r2SCAN gives a neutral Ca vacancy in Ca4PtGa3 (Amm2) (Ca-rich) a defect formation energy of 2.05 eV.

r2SCAN predicts that a neutral S vacancy in zinc-blende ZnS (F-43m) (S-rich) has a defect formation energy of 4.08 eV.

r2SCAN predicts that Va_Co⁰ in CoFePt2 (P4/mmm, no. 123) (Co-rich growth conditions) has a defect formation energy of 1.36 eV.

r2SCAN predicts that Va_C⁰ in C3Ta2Zr (P-3m1, no. 164) (C-rich growth conditions) has a defect formation energy of 0.68 eV.

r2SCAN gives a neutral N vacancy in Ti3GaN (Cmcm) (N-rich) a defect formation energy of 5.01 eV.

r2SCAN predicts that a neutral O vacancy in Ca2ThHf6O16 (R-3) (O-rich) has a defect formation energy of 6.07 eV.

r2SCAN gives Va_Zn⁰ in La3Pd4Zn4 (Immm, no. 71) (Zn-rich growth conditions) a defect formation energy of 1.19 eV.

r²SCAN+rVV10 predicts that Va_Te⁰ in AsCu3Te4 (I-42m, no. 121) (Te-rich growth conditions) has a defect formation energy of 1.47 eV.

r2SCAN gives a neutral Mg vacancy in MgRh3B2 (P6/mmm) (Mg-rich) a defect formation energy of 1.89 eV.

r2SCAN gives Va_O⁰ in kanonaite (AlMnO5Si) (O-rich growth conditions) a defect formation energy of 4.15 eV.

r2SCAN gives Va_Ge⁰ in GeHf3N2 (P63/mmc, no. 194) (Ge-rich growth conditions) a defect formation energy of 1.55 eV.

r2SCAN gives Va_B⁰ in B4Ba7S13 (C2/c, no. 15) (B-rich growth conditions) a defect formation energy of 3.04 eV.